We ran DFT (LDA) on a (0001)-cut slab of Rh2Co (slab thickness ca. 13 Å, Miller indices {111} in the underlying cubic lattice, Ag substitution at the outermost Rh positions) and found that its vacuum work function is 5.21 eV.

When the (11-20) surface of TaMoN2 in P-6m2 (7.2 Å film) is calculated with hybrid DFT (HSE06), the vacuum work function is 3.75 eV.

When a Pt3Cu2(10-11) slab in R-3m (9.4 Å thick) is calculated with r²SCAN+SOC, the vacuum work function is 5.21 eV.

When a NaZrS2(11-20) slab in R-3m (7.2 Å thick) is calculated with DFT (LDA), the vacuum work function is 3.85 eV.

We ran hybrid DFT (HSE06) on a Hf2Mn3Ge(10-10) slab in P6_3/mmc (12.8 Å thick) (remark: doubtful: the result may owe much to the strain of another method's geometry) and found that its vacuum work function is 4.08 eV.

When a BaInP(100) slab in Pnma (15.2 Å thick) is calculated with hybrid DFT (HSE06), the vacuum work function is 3.50 eV.

We ran DFT (r2SCAN) on a Hf4GeC2P(11-20) slab in P-6m2 (6.6 Å thick) and found that its vacuum work function is 3.41 eV.

We ran hybrid DFT (HSE06) on the (110) surface of Ta5W in P4/mmm (4.6 Å film) and found that its vacuum work function is 4.72 eV.